Calculated properties

With rev-vdW-DF2, we obtain for Sc(Me-amd)3 adsorbed on Al/Sc-terminated Al3Sc(111) precovered with 10.3 Sc per nm² (2.03 nm² cell, Me-amd: N,N'-dimethylacetamidinate) (remark: the surface itself rearranges) a net Bader charge on the adsorbate of -5.25 e, a work function change on adsorption of -1.10 eV and a highest harmonic wavenumber of the adsorbate of 2988 cm-1.
Calculations on SiMe3(NMe2) adsorbed on GaN(0001), with three Cl for every four top Ga atoms (coverage 0.95 × 10¹⁴ cm⁻², molecular state) with r²SCAN+rVV10 (remark: the gap nearly closes, so it's sensitive to the cell and method; the slab has an unscreened polarization field) yield a net Bader charge on the adsorbate of 0.01 e and a vacuum level shift on adsorption of -0.14 eV.
Calculations on SiH2(NHtBu)2 adsorbed on bare In0.5Ga0.5As(110) (coverage 0.51 × 10¹⁴ cm⁻², molecular state) with r²SCAN+rVV10 (remark: the alloy is an ordered stand-in) yield a net Bader charge on the adsorbate of 0.05 e and a vacuum level shift on adsorption of -0.69 eV.
Calculations on RuCl2(CO)3 adsorbed on Al-terminated RuAl(100) precovered with 13.0 H per nm² (surface cell area 1.07 nm²) with rev-vdW-DF2 (remark: the layer rearranges into a higher form than its reference, and a lower one may exist; it may split as it lands) yield a net Bader charge on the adsorbate of -1.74 e, a work function change on adsorption of -0.45 eV and a highest harmonic wavenumber of the adsorbate of 2055 cm-1.
With rev-vdW-DF2, we obtain for CH2CH2OH adsorbed on Mo(110) precovered with 2.3 acac per nm² (1.75 nm² cell, acac: acetylacetonate) (remark: the layer has a lower arrangement that the search missed) a net Bader charge on the adsorbate of -0.45 e, a work function change on adsorption of -0.32 eV and a highest harmonic wavenumber of the adsorbate of 3552 cm-1.
With r²SCAN+rVV10, we obtain for adsorbed SF6 on hydroxylated bixbyite-type Y2O3(111), 3.1 bridging OH/nm² (coverage 0.52 × 10¹⁴ cm⁻², molecular state) (remark: at best metastable, as a reacted form is lower in r2SCAN+rVV10) a net Bader charge on the adsorbate of -0.06 e and a vacuum level shift on adsorption of -0.13 eV.
Calculations on aniline adsorbed on TiN(111), with a full layer of F in the places of the next N (coverage 1.08 per nm², intact) with r²SCAN+rVV10 (remark: an idealized termination) yield a net Bader charge on the adsorbate of 0.06 e and a work function change on adsorption of 0.28 eV.
With r²SCAN+rVV10, we obtain for WCl5 adsorbate on a fluorinated wurtzite-type ZnO(10-10) slab, 11.9 F atoms/nm² (coverage 0.75 × 10¹⁴ cm⁻², molecular state) (remark: partly dissociated, with a bond stretched by over 18%; the surface is metastable, as it has a lower form; at best metastable, as a reacted form is lower in r2SCAN+rVV10; a bond of the surface opens) a net Bader charge on the adsorbate of -0.15 e, a vacuum level shift on adsorption of -0.33 eV and a magnitude of the adsorbate's Hirshfeld spin moment of 1.00 μB.
With rev-vdW-DF2, we obtain for adsorbed SiH2I on the Si-terminated tetragonal-phase WSi2(112) slab with a preadsorbed CO coverage of 9.6 nm⁻² (surface cell area 1.24 nm²) (remark: the surface itself rearranges; the layer rearranges into a lower form than its reference; an adsorbed state may be short-lived; the layer has a lower arrangement that the search missed; the search may have missed a lower arrangement of the layer; may include a further rebuilding of the surface; the layer is metastable) a net Bader charge on the adsorbate of 0.23 e, a work function change on adsorption of -0.24 eV and a highest harmonic wavenumber of the adsorbate of 2203 cm-1.
Calculations on CHCHCCH(O)CH2CH2CC* on Rh(100) with rev-vdW-DF2 yield a net Bader charge on the adsorbate of -1.17 e, a work function change on adsorption (one adsorbate per 1.16 nm²) of -0.90 eV and a highest harmonic wavenumber of the adsorbate of 2987 cm-1.
Calculations on CO adsorbed on Si-terminated tetragonal MoSi2(112) precovered with 9.7 CO per nm² (surface cell area 1.24 nm²) with rev-vdW-DF2 (remark: the surface itself rearranges; the layer rearranges into a lower form than its reference; the layer has a lower arrangement that the search missed; may include a further rebuilding of the surface) yield a net Bader charge on the adsorbate of -2.32 e, a work function change on adsorption of -0.09 eV and a highest harmonic wavenumber of the adsorbate of 1017 cm-1.
Calculations on SiH2I adsorbed on Si-terminated CoSi2(111) precovered with 2.7 Me-amd per nm² (1.49 nm² cell, Me-amd: N,N'-dimethylacetamidinate) with rev-vdW-DF2 (remark: an adsorbed state may be short-lived; the layer has a lower arrangement that the search missed) yield a net Bader charge on the adsorbate of -0.26 e, a work function change on adsorption of 0.62 eV and a highest harmonic wavenumber of the adsorbate of 2057 cm-1.